{"compound": "SnSrSb", "space_group": "Cmcm", "method": "r²SCAN+rVV10", "mean imaginary part of the interband dielectric function from 800 to 2500 nm": 11}
{"compound": "Ni9VSc2", "space_group": "P4/mmm", "method": "r²SCAN", "heat of formation [eV/atom]": -0.33}
{"compound": "Pu3Cl3F5", "space_group": "P-62m", "method": "r²SCAN+U", "bulk resistivity times mean free path along the axis where the product is largest [×10⁻¹⁶ Ω m²]": 996, "degree of spin polarization of the current [%]": 100}
{"compound": "PaSr2K3S6", "space_group": "C2/m", "method": "r²SCAN+rVV10", "calculated smallest direct gap [eV]": 2.38, "calculated band gap with SOC [eV]": 2.26}
{"compound": "LiNbO3", "space_group": "P21/c", "method": "r²SCAN", "Nb–O nearest-neighbor distance [Å]": 1.81, "Li–O nearest-neighbor distance [Å]": 1.90}
{"compound": "BiGaSr3", "space_group": "C2/m", "method": "r²SCAN+rVV10", "abs(C_Q) for Bi [MHz]": 168, "highest-frequency Bi NQR line [MHz]": 27.4}
{"compound": "ZnCuSc", "space_group": "P-6m2", "method": "r²SCAN", "interband contribution to ε_2 at 3 eV": 7.1, "interband contribution to ε_2 at 5 eV": 9.9}
{"compound": "ZnPt3La2Ge4", "space_group": "P-4m2", "method": "r²SCAN", "calculated band gap with SOC [eV]": 0.00}